Task: estimate the r²SCAN shifted to the HSE06 gap result for Zn2(BO3)Br (R-3c).
Answer: refractive index in the long-wavelength limit 1.63, electronic dielectric constant 2.64, optical constant n at 589 nm 1.65, optical birefringence (λ → ∞) 0.104, Δn(589 nm) 0.116 and Abbe number V_d 39